Simulation summary

The reaction O-H* + TaCl5 → O-TaCl4* + HCl (first ligand exchange) on hydroxylated (1̄11) surface of monoclinic HfO₂, bearing 2.3 terminal and 2.3 bridging OH groups per square nanometre (1.31 nm² simulation cell) was studied in r2SCAN+rVV10 (remark: not checked against measurements; other bonds change too), where its binding energy before reaction (negative if bound) equals -3.07 eV, its reaction energy with both reactants and products at infinite separation equals -1.26 eV, its reaction energy excluding product desorption (separated reactants to adsorbed products) equals -1.94 eV and its energy required to desorb the gaseous product equals 0.68 eV.